First-principles data

PBE gives the (11-20) surface of GaAl<sub>3</sub>N<sub>4</sub> (space group R-3m, #166) (d<sub>slab</sub> = 7.3 Å) an E<sub>vac</sub> − E<sub>CBM</sub> of 4.35 eV. PBE+D4 gives the (100) surface of Ga<sub>4</sub>AlAs<sub>5</sub> (space group I-4, #82) (d<sub>slab</sub> = 13.5 Å) an E<sub>vac</sub> − E<sub>CBM</sub> of 4.07 eV. r2SCAN gives the (010) surface of In<sub>3</sub>Al<sub>2</sub>P<sub>2</sub>As<sub>3</sub> (space group Cm, #8) (d<sub>slab</sub> = 8.3 Å) an E<sub>vac</sub> − E<sub>CBM</sub> of 3.88 eV. HSE06 predicts that a sheet of Al5InTe3Se3 (remark: doubtful) has an E<sub>vac</sub> − E<sub>CBM</sub> of 3.69 eV.